Q: What does DFT-PBEsol give for MgZnGeSi2O8 (Cm)?
A: The energy of mixing from Zn2GeSi2O8 and Mg2GeSi2O8 in the C2/m structure is 0.061 meV/atom.